Calculated properties

Formula	Symmetry	Case	Functional	Remark	Substitution energy [eV]
MnFeCo6	Pmm2	Ni substituting for Co (site 5 of 6), 1 in 24	PET-OMat-S (machine-learned potential)	-	-0.01
CsCl-type KBr	-	Cl_Br, on 1 of 16 sublattice sites	LDA	doubtful: it includes the strain energy of another functional's geometry	-0.15
tausonite (SrTiO3)	-	Ga_Ti, on 1 of 8 sublattice sites	r²SCAN	-	6.08
zirconium titanium tantalum nitride ZrTiTaN3	P3m1, trigonal	W_Ta, on 1 of 4 sublattice sites	PBEsol	-	1.91
PtPdTe2S2	Pm, monoclinic	Cl_S (next to 2 Pd and 1 Pt), on 1 of 8 sublattice sites	PET-OMat-S (machine-learned potential)	doubtful: it includes the strain energy of another functional's geometry	-0.45
GeSi4C	P3m1	Bi substituting for Ge, 1 in 4	LDA	doubtful: it includes the strain energy of another functional's geometry	2.43
MgIn2S4	I41/amd	Sn substituting for In, 1 in 8	PET-OMat-S+D3(BJ) (machine-learned potential)	-	0.83
ordered Sc0.5In0.25Ga0.25N	P2_1/m, monoclinic	Pb_Ga, on 1 of 4 sublattice sites	LDA	doubtful: it includes the strain energy of another functional's geometry	3.34
Pd2Si	Fm-3m	Cu substituting for Pd, 1 in 16	MACE-MPA-0 (machine-learned potential)	-	1.10
ordered Sn0.5Si0.5C	R3m, rhombohedral	Al_Si, on 1 of 7 sublattice sites	r²SCAN	doubtful: it includes the strain energy of another functional's geometry	0.55
ordered W0.25Mo0.75Te2	Pm, monoclinic	Sb_Te (site 1 of 8), on 1 of 16 sublattice sites	r2SCAN+D3(BJ)	-	0.86
ordered W0.5Mo0.5Se2	Pmma, orthorhombic	P_Se (next to 2 Mo and 1 W), on 1 of 16 sublattice sites	MACE-MPA-0+D3(BJ) (machine-learned potential)	-	1.15
SnSiO4	P21	N substituting for O (site 7 of 8), 1 in 16	PBE	-	4.82
MgZn2O3	Pmm2	Y substituting for Mg, 1 in 8	r2SCAN+D3(BJ)	-	-0.54
FePtNi6	Fm-3m	Cu substituting for Fe, 1 in 4	AM05	doubtful: it includes the strain energy of another functional's geometry	0.04
Nb2CP MAX phase	-	O_C, on 1 of 8 sublattice sites	r²SCAN	-	-1.14
SnPtS4	P-3m1	Bi substituting for Sn, under +2% of biaxial strain in the (0001) plane, 1 in 4	PBE+D3(BJ)	-	1.21
ε-InSe	P-6m2, hexagonal	Bi_Se (site 2 of 2), on 1 of 16 sublattice sites	PBE+D3(BJ)	-	2.00
strontium gold arsenide SrAuAs	Cmcm, orthorhombic	Si_As, ε_biaxial = +3%, strain plane (10-10) in the ordered-cell basis, doping level 1/8	PBE+D3(BJ)-ATM	doubtful: it includes the strain energy of another functional's geometry	0.64
ordered Pt2Ge0.5Si0.5	C2/m, monoclinic	In_Si, on 1 of 4 sublattice sites	PBEsol	doubtful: it includes the strain energy of another functional's geometry	1.86
ordered W0.5Mo0.5Si2	P2, monoclinic	Ga_Si (site 4 of 8), on 1 of 24 sublattice sites	rev-vdW-DF2	doubtful: it includes the strain energy of another functional's geometry	-0.03
hafnium aluminum nitride Hf3AlN	Cmcm, orthorhombic	O_N, on 1 of 6 sublattice sites	MACE-MPA-0 (machine-learned potential)	-	-1.41
thorium tungsten boride ThWB4	Cmmm, orthorhombic	Y_Th, on 1 of 4 sublattice sites	r²SCAN	-	-0.32
trigonal PtBi2	P31m, trigonal	Sn_Bi (site 2 of 3), on 1 of 18 sublattice sites	WC	doubtful: it includes the strain energy of another functional's geometry	-0.18
beta-BiI	-	Se_I (site 1 of 2), on 1 of 12 sublattice sites	PBE+D3(BJ)	doubtful	0.97
orthorhombic CoTe2	Pnnm, orthorhombic	Cu_Co, on 1 of 8 sublattice sites	PBE	-	0.53
Si4C3Ge	Pmm2, orthorhombic	Ga_Si (next to 2 C), on 1 of 16 sublattice sites	rev-vdW-DF2	doubtful: it includes the strain energy of another functional's geometry	-0.63
V2AlC MAX phase	-	In_Al, on 1 of 8 sublattice sites	r²SCAN	-	0.89
cadmium titanium chloride CdTiCl6	-	Nb_Ti in a sheet, on 1 of 4 sublattice sites	PET-OMat-S (machine-learned potential)	-	1.49
rhombohedral Sb2Te3	R-3m	Cl substituting for Te (6-fold site), 1 in 21	rev-vdW-DF2	doubtful	-0.96
gamma-LiAlO2	-	Mg_Li, on 1 of 8 sublattice sites	PBE	doubtful: it includes the strain energy of another functional's geometry	2.04
GaAl3N4	Pm	C substituting for N (site 1 of 4), 1 in 16	SevenNet-0+D3(BJ) (machine-learned potential)	-	3.89